formula  space group  case  method  remark  result  experimental value
rhombohedral Mg3Zn2STe4  No. 160  -  HISS  -  calculated minimum direct energy gap 2.011 eV; hole eff. mass (directional harmonic avg.) 0.398 mₑ  -
monoclinic ZrSnS2Se2  No. 8  -  HSE06+D3(BJ)  doubtful  calculated minimum direct energy gap 0.974 eV  -
Mg3ZnSTe3  R3m  -  r²SCANh  -  calculated minimum direct energy gap 2.492 eV; median optical transition energy E_med 6.143 eV  -
TlPb2F5  I4/mmm  on the lattice of CsPb2F5  DFT-HSE06  -  calculated minimum direct energy gap 4.764 eV  -
tetragonal Ca4Sn3O10  No. 139  -  mBJ  -  calculated minimum direct energy gap 4.276 eV  -
cubic LaAlF6  No. 225  -1% uniaxial deformation along [110]  EV93  -  calculated minimum direct energy gap 6.325 eV  -
rhombohedral BeMg3S2Se2  No. 160  (10-10)-plane biaxial strain: -0.75%  M05  -  calculated minimum direct energy gap 4.878 eV  -
rhombohedral InBN2  No. 160  -  DFT-PBEsol  -  calculated minimum direct energy gap 0.824 eV  -
monoclinic In4AlN5  No. 8  (001)-plane biaxial strain: -1.5%  DFT-HSE06  -  calculated minimum direct energy gap 1.119 eV  -
orthorhombic SeO2  No. 41  -  HSE06+D3(BJ)  -  calculated minimum direct energy gap 3.397 eV  -
tetragonal Sn4GeTe5  No. 79  -  DFT-PBEsol  -  calculated minimum direct energy gap 0.298 eV  -
MoSe2  P-6m2  -  HSE06+D3  -  calculated minimum direct energy gap 2.006 eV; median optical transition energy E_med 4.829 eV  MoSe2 (P63/mmc): smallest direct gap = 1.55 eV (single crystal, 300 K, A exciton transition energy, exciton binding not added, piezoreflectance)
orthorhombic GeAsSe  No. 52  -  DFT (LDA)  -  calculated minimum direct energy gap 1.478 eV  -
monoclinic SrCaMg4O6  No. 12  (001)-plane biaxial strain: +1.5%  DD-RSH-CAM  -  calculated minimum direct energy gap 6.395 eV  -
trigonal Hf4ZrS5Se5  No. 156  -  HSE06+D3  -  calculated minimum direct energy gap 1.680 eV  -
orthorhombic KInS2  No. 56  constrained to the AgInS2 lattice  DFT (LDA)  doubtful: a control may not isolate what it is meant to, or may not be quite as described  calculated minimum direct energy gap 1.356 eV  -